Q: What does r2SCAN give for a Ga atom (bonded to 4 O; 3.62 Å from the defect) at an O vacancy (charge +2; the missing O was bonded to 2 In and 2 Zn; nearest metals Zn at 1.9 Å, Zn at 2.3 Å, In at 2.3 Å, In at 3.0 Å and Zn at 3.3 Å) in a-InGaZnO$_{4}$ (low density, 4.75 g/cc) (remark: such values missed their lab check; a learned potential made the glass; the structure isn't a minimum in HSE06; includes a lasting rearrangement of the glass)?
A: The ⁷¹Ga quadrupolar coupling constant C_Q is 27.1 MHz and the EFG tensor asymmetry is 0.26.